[PBEsol] Ru3NiPt2Al6 (space group Cmmm): density of states within about 0.4 eV of the Fermi level = 0.296 states/eV per atom
[PBE] FeCoNi₂(110) surface (space group Pmmm), film thickness 8.0 Å: net magnetic moment = 1.4 μB per atom